First-principles data

The reaction SiF4(g) → SiF3* + F* (dissociative adsorption) at the two atoms of one dimer (bare Si and bare Si) on otherwise H-terminated Si(001)-(2×1) (2.36 nm² cell) was studied in r2SCAN+rVV10, where its Si-Si distance at the transition state (a bond that the reaction forms) equals 2.92 Å, its saddle-point distance R(F···Si) of the bond formed in the reaction equals 2.18 Å and its saddle-point distance R(Si···F) of the bond broken in the reaction equals 1.65 Å.